Within DFT-PBE, rhombohedral Al4Ni2CoRu (R-3m) (-0.8% biaxial strain in the (0001) plane) is found to have a density of electronic states g(E) within roughly 0.2 eV on either side of the Fermi level of 0.476 states/eV per atom, a degree of spin polarisation around EF of 10.17 %, a maximum atom-resolved spin moment of 0.727 Bohr magnetons, a strain energy per atom of 1.936 meV/atom and a mean biaxial stress (tension positive) of -3.027 GPa.